compound	system	method	remark	result
gaseous OsF4	name: osmium tetrafluoride	r2SCAN-D4//ωB97X-D3(BJ)	not checked against measurements	anion vertical detachment energy 3.90 eV
wurtzite Ga0.75Sc0.25N with La on 16.7% of the cation sites	stress-free, one quasi-random Ga28Sc12La8N48 cell	HSE	not checked against measurements	longitudinal sound speed along c at open circuit 6.45 km/s